Simulation summary

SnSi2(11-20) surface (space group P3m1, no. 156), 6.2 Å film, hydrogen-capped by DFT (PBE) -> E_vac − E_CBM 3.22 eV
Ta2VC3 (space group P-3m1, no. 164) by LAK -> N(E) within ~0.4 eV of E_F 0.387 states/eV per atom
SnSi2CGe2 (space group Cm, no. 8) by PET-OMAD-S (machine-learned potential) -> modulus of rigidity (Hill average) 47.02 GPa, modulus of elasticity (Hill average) 119.7 GPa, polycrystalline Poisson's ratio ν (Hill average) 0.272, Vickers hardness H_V from an empirical formula 7.101 GPa
ScPdZn (space group Cmcm), (100) surface, 4.3 Å film by PET-MAD-S 1.6 (machine-learned potential) -> γ_surf 1.52 J/m^2